Compound & Space group & System & Functional & Remark & Result \\
\hline
CuFe2Zr3 & Cmmm, No. 65 & +2% biaxial strain in the (001) plane & BEEF-vdW & - & mean density of states in a window of roughly ±0.2 eV centred on EF 0.688 states/eV per atom \\
Ba2OS & Pmma, No. 51 & P2/m order with 50% unlike pairs & DFT (PBEsol) & doubtful: a label or description may not fit the structure that was computed & energy relative to the ordered Pnnm structure -6.221 meV per atom \\
Hf2TaPtS8 & P3m1 & - & rVV10 & without LO-TO splitting & highest Γ-point phonon frequency 333 cm⁻¹ \\
CrIr5V4 & P4/mmm, No. 123 & - & optB88-vdW & - & computed electronic band gap 0.0 eV \\